Calculations on C2H8MgN2O4S2 [No. 14] (at 8 GPa) with HSEsol yield a computed band gap of 4.88 eV. Calculations on Ga2CuIr2CrTi2 [No. 115] (+1.5% uniaxial strain along [100]) with DFT-PBEsol yield a computed band gap of 0.00 eV. With DFT-HSE06, we obtain for VCsBr6 [No. 216] a computed band gap of 1.37 eV. Calculations on AlAuNb [No. 194] with HISS yield a computed band gap of 0.00 eV.